DFT results

HSE06 hybrid DFT run on PbHfO3 (lead hafnate) in R3m, -2.25% (0001) biaxial strain, out-of-plane dimension fixed finished: average nearest-neighbor distance = 2.088 Å, smallest first-neighbour distance of lead = 2.449 Å, longest Pb–neighbour distance in the first coordination sphere = 2.449 Å
r2SCAN meta-GGA run on Al6P3AsSb2 in P3m1, +1% uniaxial strain along [0001], other dimensions held finished: average nearest-neighbor distance = 2.459 Å, smallest first-neighbour distance of antimony = 2.578 Å, longest Sb–neighbour distance in the first coordination sphere = 2.683 Å
r2SCAN meta-GGA run on FrRb2TaO4 in I-42m, +2% biaxial strain in the (001) plane, other dimensions held finished: average nearest-neighbor distance = 2.292 Å, smallest first-neighbour distance of rubidium = 2.812 Å, longest Rb–neighbour distance in the first coordination sphere = 2.812 Å
r2SCAN meta-GGA run on Y6O in P-31m, in the unit cell of Sc6O finished: average nearest-neighbor distance = 2.283 Å, average distance from the Y site to its first coordination shell = 2.283 Å
r2SCAN meta-GGA run on Ag2TiSe3 in Imm2, in the unit cell of Ag2SnSe3 finished: average nearest-neighbor distance = 2.507 Å, average distance from the Ti site to its 4 nearest neighbors = 2.448 Å
r2SCAN meta-GGA run on Cu2CdSiSe2Te2 in Fmm2, in the unit cell of Cu2ZnSiSe2Te2 finished: average nearest-neighbor distance = 2.414 Å, average distance from the Cd site to its 4 nearest neighbors = 2.699 Å
r2SCAN meta-GGA run on LaYPd2 in P4/mmm, in the unit cell of LaYAg2 finished: average nearest-neighbor distance = 3.166 Å, average distance from the Pd site to its 13 nearest neighbors = 3.381 Å
DFT (PBEsol) run on LaAu2Cd2 in I4/mmm, in the unit cell of LaAu2Ag2 finished: average nearest-neighbor distance = 2.828 Å, average distance from the Cd site to its 8 nearest neighbors = 2.822 Å
HSE06 hybrid DFT run on CuAl2AsS2 in I-4m2, in the unit cell of CuAl2AsSe2 finished: average nearest-neighbor distance = 2.407 Å, average distance from the S site to its 4 nearest neighbors = 2.416 Å
r2SCAN meta-GGA run on PbAgBi in P63mc, on the lattice of CdAgBi finished: average nearest-neighbor distance = 2.869 Å, average distance from the Pb site to its 9 nearest neighbors = 3.229 Å
DFT (PBEsol) run on Ba2SiGeO6 in P2_1 (remark: doubtful) finished: average nearest-neighbor distance = 1.861 Å
r2SCAN meta-GGA run on Sr2CuO2Cl in R-3m, on the lattice of Sr2CuO2Br finished: average nearest-neighbor distance = 2.258 Å, average distance from the Cl site to its 6 nearest neighbors = 3.227 Å
r2SCAN meta-GGA run on Nowotny–Juza lithium zinc arsenide, +2% uniaxial deformation along [110], cell otherwise fixed finished: average nearest-neighbor distance = 2.559 Å, smallest first-neighbour distance of lithium = 2.561 Å, longest Li–neighbour distance in the first coordination sphere = 2.588 Å
r2SCAN meta-GGA run on HfIr2Ga in I4/mmm, -2.4% biaxial strain in the (001) plane, other dimensions held finished: average nearest-neighbor distance = 2.708 Å, smallest first-neighbour distance of hafnium = 2.708 Å, longest Hf–neighbour distance in the first coordination sphere = 2.890 Å
r2SCAN meta-GGA run on B2PAs in P-4m2, -3.6% uniaxial deformation along [100], cell otherwise fixed finished: average nearest-neighbor distance = 1.968 Å, smallest first-neighbour distance of boron = 1.941 Å, longest B–neighbour distance in the first coordination sphere = 2.043 Å
r2SCAN meta-GGA run on Al4BAs5 in R3m, in the unit cell of Al4BP5 finished: average nearest-neighbor distance = 2.261 Å, average distance from the As site to its first coordination shell = 2.303 Å
r2SCAN meta-GGA run on Sc2IrAg in Fm-3m, in the unit cell of Sc2IrCu finished: average nearest-neighbor distance = 2.794 Å, average distance from the Ag site to its 8 nearest neighbors = 2.794 Å
r2SCAN meta-GGA run on Y3HfZn4 in P4/mmm, in the unit cell of Sc3HfZn4 finished: average nearest-neighbor distance = 2.844 Å, average distance from the Y site to its 8 nearest neighbors = 2.915 Å
r2SCAN meta-GGA run on K4STe in R-3m, in the unit cell of Rb4STe finished: average nearest-neighbor distance = 3.438 Å, average distance from the K site to its 10 nearest neighbors = 3.870 Å
HSE06 hybrid DFT run on Mg2CdZn2Se5 in R3m, in the unit cell of Mg2CdZn2S5 finished: average nearest-neighbor distance = 2.412 Å, average distance from the Se site to its 4 nearest neighbors = 2.433 Å
r2SCAN meta-GGA run on D022 NbAl3 in I4/mmm, -2.4% biaxial strain in the (110) plane, other dimensions held finished: average nearest-neighbor distance = 2.646 Å, smallest first-neighbour distance of aluminum = 2.646 Å, longest Al–neighbour distance in the first coordination sphere = 2.823 Å
r2SCAN meta-GGA run on Sr2Rh3Al in R-3m, in the unit cell of Ca2Rh3Al finished: average nearest-neighbor distance = 2.690 Å, average distance from the Sr site to its 16 nearest neighbors = 3.163 Å
r2SCAN meta-GGA run on V4CN3 in Pmm2, in the unit cell of Ta4CN3 finished: average nearest-neighbor distance = 2.224 Å, average distance from the V site to its 6 nearest neighbors = 2.234 Å
r2SCAN meta-GGA run on TiZrV2N4 in P3m1, in the unit cell of TiNbV2N4 finished: average nearest-neighbor distance = 1.969 Å, average distance from the Zr site to its 5 nearest neighbors = 2.081 Å
r2SCAN meta-GGA run on Y6BiO12 in R-3, -2.4% uniaxial strain along [0001], other dimensions held finished: average nearest-neighbor distance = 2.167 Å, smallest first-neighbour distance of bismuth = 2.092 Å, longest Bi–neighbour distance in the first coordination sphere = 2.092 Å
r2SCAN meta-GGA run on In2NAs in P3m1, +3% (10-10) biaxial strain, out-of-plane dimension fixed finished: average nearest-neighbor distance = 2.327 Å, smallest first-neighbour distance of indium = 2.201 Å, longest In–neighbour distance in the first coordination sphere = 2.372 Å
r2SCAN meta-GGA run on Sc2SbBi in P6_3/mmc, +1.5% (0001) biaxial strain, out-of-plane dimension fixed finished: average nearest-neighbor distance = 2.991 Å, smallest first-neighbour distance of antimony = 2.969 Å, longest Sb–neighbour distance in the first coordination sphere = 2.969 Å
r2SCAN meta-GGA run on CaYZn2Ga4 in Amm2, in the unit cell of CaYAu2Ga4 finished: average nearest-neighbor distance = 2.717 Å, average distance from the Zn site to its first coordination shell = 2.908 Å
r2SCAN meta-GGA run on BaCaTe2 in R3m, in the unit cell of BaSrTe2 finished: average nearest-neighbor distance = 3.380 Å, average distance from the Ca site to its 6 nearest neighbors = 3.325 Å
r2SCAN meta-GGA run on La2Si2O7 (lanthanum disilicate) in C2/m, in the unit cell of La2Ti2O7 finished: average nearest-neighbor distance = 1.809 Å, average distance from the Si site to its 4 nearest neighbors = 1.666 Å
r2SCAN meta-GGA run on Mo2Ru2CoIrSi6 in Fmm2, +3.6% shear strain between [010] and [001] finished: average nearest-neighbor distance = 2.384 Å, smallest first-neighbour distance of iridium = 2.461 Å, longest Ir–neighbour distance in the first coordination sphere = 2.527 Å
HSE06 hybrid DFT run on Cu2MnSiSe4 in I-42m, in the unit cell of Cu2CdSiSe4 finished: average nearest-neighbor distance = 2.382 Å, average distance from the Mn site to its 4 nearest neighbors = 2.610 Å